First-principles data

1. reaction ZrCp2Cl2* + H* → ZrCpCl2* + CpH* on Si-terminated ZrSi2(021) (axes c < a < b): RPBE//rev-vdW-DF2 (remark: this method puts whole depositions too far uphill) ΔE$_{r}$ (each adsorbed species calculated separately) -0.62 eV
2. a-GaZnO (Ga:Zn = 1:2), Ga atom (with a share of the trapped electrons; neighbours O at 1.90, 1.94 and 1.97 Å; nearest metal Zn at 2.40 Å; 1.92 Å from the defect) at an O vacancy holding one H (charge -1; as H on metal; the missing O was bonded to 2 Ga and 1 Zn; nearest metals Zn at 1.8 Å, Ga at 1.9 Å, Ga at 2.1 Å, Zn at 2.7 Å and Ga at 3.4 Å): r²SCAN (remark: such values missed their lab check; a learned potential made the glass; metals trap two of the electrons, and in HSE06 such forms are almost never as stable as charge +1) NQCC C_Q for Ga-71 -27.4 MHz, quadrupolar asymmetry parameter η$_{Q}$ 0.26
3. adsorbed SiH$_{2}$I$_{2}$ on Si-terminated NbSi$_{2}$(10$\bar{1}$2) carrying 16.3 pre-adsorbed F per nm², 1.53 nm² surface supercell: RPBE//rev-vdW-DF2 (remark: the same calculation in rev-vdW-DF2 missed its lab check on clean surfaces; the surface itself rearranges; it may split as it lands; an adsorbate has partly split; an adsorbed state may be short-lived; the layer has a lower arrangement that the search missed; may include a further rebuilding of the surface; it binds differently on the clean surface) adsorption energy penalty vs. the clean surface (positive = weaker binding) 0.53 eV
4. homogeneous gas-phase silylation step HfF$_{4}$ + SiHCl$_{3}$ → Hf(SiCl$_{3}$)F$_{3}$ + HF: ωB97X-D3(BJ) interatomic distance R(H-F) of the newly created bond in the second product 0.93 Å, Mayer's bond order for the new hydrogen-fluorine bond in the second-listed product 0.97
5. MoCl$_{5}$ adsorbed on aminated monoclinic HfO$_{2}$(001), with 3.8 bridging NH$_{2}$ and 3.8 bridging OH per nm², molecular adsorption, coverage 0.95 nm⁻²: rev-vdW-DF2//r²SCAN+rVV10 (remark: not checked against measurements; partly dissociated, with a bond stretched by over 18%; the surface is metastable, as it has a lower form) adsorption energy E$_{ads}$ (negative = exothermic) -1.55 eV
6. Cu [Fm$\bar{3}$m, cubic], Ni-P complex formed by replacing two Cu atoms with one Ni and one P, cell with 108 lattice sites, actual separation 3.61 Å, nominal site separation 3.57 Å, 4 mutual host neighbours: RPBE on rescaled r²SCAN geometries (remark: the same calculation in r2SCAN missed its lab check on indium's pairs in Cu and Ag; may not be converged with the k-mesh) binding energy (positive for attraction) -0.031 eV
7. Ni at the [0001] Σ13 (31$\bar{4}$0) symmetric tilt grain boundary in hcp Ru, Ru substitutional site, 2.5 Å off the boundary plane, 1 solute/0.83 nm²: r²SCAN (remark: this method missed its lab check) segregation energy relative to a substitutional site in bulk Ru (negative = favorable segregation) -0.09 eV
8. monoclinic ZrO$_{2}$ [P2$_{1}$/c, monoclinic], (Ga$_{\mathrm{Zr}}$–F$_{\mathrm{O}}$) defect complex, charge +1, spin 1/2, on the O site with 3 Zr at a mean 2.09 Å, about C1 symmetry, nucleus: F with 2 Zr at 2.10 to 2.12 Å and 1 Ga at 2.40 Å, part of the defect, 2.78 Å from the atom with the most spin: r²SCAN on HSE06 geometries (remark: a lower, rearranged state exists) site spin magnetisation (Voronoi-cell integration) 0.000 electrons
9. gaseous BCl2(NiPr2), name: dichloro(diisopropylamino)borane: r²SCAN-D4//ωB97X-D3(BJ) (remark: not checked against measurements; the ion is at best metastable) negative-ion vertical detachment energy 1.59 eV
10. the aqueous cleavage of the Si-N bond of Si(NH2)2(OH)-NHSiH3 (a cluster model of silicon nitride) by water (helped by HF), 3 further explicit waters, etchant at 1 mol/L, associative path: LC-ωPBE-D3(BJ)/SMD//B3LYP-D4 (remark: this method missed its lab check; probably overstates the barrier, as another protonated group would leave first; ωB97M-V's Si-N barriers are far below those from measured etch rates) ΔG‡ at 25 °C (maximum rise in G from the reactants or any prior on- or off-path minimum) 70.7 kJ mol⁻¹, log10(k$_{Eyring}$/s⁻¹) per bond at 25 °C with 1 mol/L etchant 0.4
11. amorphous In-Ga-Zn oxide (In:Ga:Zn = 1:3:6), O atom (bonded to 2 Ga and 2 Zn at 1.86 to 2.16 Å), defect-free, quenched sample 5: HSE06 on r²SCAN geometries (remark: such values missed their lab check; a learned potential made the glass) electric quadrupole coupling constant C_Q of the O-17 nucleus 4.46 MHz
12. surface reaction Al(CH$_{3}$CH(CH$_{2}$)CH$_{3}$)F$_{2}$(ads) → AlF$_{2}$(ads) + CH$_{3}$CH(CH$_{2}$)CH$_{3}$(ads) on the Al termination of Ni$_{2}$Al$_{3}$(10$\bar{1}$1): rev-vdW-DF2 (remark: this method missed its lab check) activation energy from the adsorbed reactant 0.65 eV, E$_{TS}$ − E(gas-phase reactant) -1.79 eV
13. HfO$_{2}$:Sc (Pca2₁, 6.25% cation-site substitution, 1.56% of O sites vacant for charge balance), (111) film, -2% biaxial strain, Hf$_{30}$Sc$_{2}$O$_{63}$ SQS cell, homogeneous polarization switching via Pbcm with O crossing the cation planes: r²SCAN+rVV10 mean anion displacement relative to the cations 0.675 Å, mean effective charge of an anion over its switching displacement -2.03 e
14. aqueous cleavage of the Si-C bond of SiF3-CH2SiH3 (a cluster model of SiC or SiCO) by OH⁻ with N(CH3)4⁺, associative route in 1 M pre-associated etchant with 3 extra explicit solvent waters: PBE0-D3(BJ)/SMD//B3LYP-D4 (remark: this method missed its lab check; no saddle was found, so a constrained structure stands in for it) Gibbs energy of activation for TS1 measured from the separated reactants (Si-O formation and H transfer, 25 °C) 33.7 kJ mol⁻¹
15. wurtzite Zn0.67Mg0.33O with In on 8.33% of the cation sites and compensating vacancies on 4.17% of the cation sites, stress-free, one quasi-random Zn26Mg16In4O48 cell, lowest unconstrained path found for polarization reversal in 48 formula units: r²SCAN+rVV10 (remark: the saddle is unconfirmed) transition-state volume per cation 23.43 Å3, c/a ratio at the saddle point 1.426, calculated band gap E$_{g}$ (at the transition state) 1.80 eV
16. an O vacancy near the interface of SiO2 on the polar faces of Al0.25Ga0.75N, 1.0 Å into the amorphous SiO2 from interface 1, the metal face, (0001), of Al0.25Ga0.75N against SiO2, at a site bonded to 1 Al + 1 Si, Fermi level at the VBM of Al0.25Ga0.75N, against O2 molecules: r²SCAN (remark: one site in one model; includes a wider rearrangement of the stack; not checked against measurements) E^f (q = +2) 2.52 eV